Computed values

[PBE] AlCoCu (Pmmm, No. 47): average DOS within approximately ±0.2 eV of the Fermi level = 0.588 states/eV per atom, average Fermi velocity = 4.680 10⁵ m/s, G_VRH = 60.19 GPa, VRH Young's modulus = 155.3 GPa, VRH Poisson's ratio = 0.290, longitudinal sound velocity vl (polycrystalline) = 5.934 km s⁻¹
[PBEsol] ZnNaO4 (P2/m, No. 10), -0.75% uniaxial strain along [010]: atomic volume = 10.7 A^3/atom
[r2SCAN] NbBiLi2O6 (R-3, No. 148): calculated smallest direct gap = 1.771 eV
[PBE] Ge4SSe2Te (Cm, No. 8): calculated band gap = 0.53 eV
[PBEsol] ZnMnS2 (P-3m1, No. 164) (remark: not the ground state): magnetic moment per atom = 1.21 μB per atom
[PBEsol] fluorite-type ZrH2: calculated band gap = 0.00 eV
[PBEsol] Sn4Se5S3 (Cm), +2% biaxial strain in the (010) plane, other dimensions held (remark: doubtful: the gap is so narrow that the bands may be inverted): directional harmonic mean hole mass ⟨1/mh*⟩⁻¹ = 0.593 m0
[PBEsol] tetragonal TiBaO3: lowest zone-center optical phonon frequency (negative if imaginary) = -118.7 cm-1, average high-frequency dielectric constant = 6.207, static refractive index n(0) averaged over directions = 2.491, signed birefringence (nε − nω) = -0.158 [measured: electronic permittivity 5.8 (square of refractive index), refractive index 2.365 (at 546 nm), size of the birefringence 0.07 (single crystal)]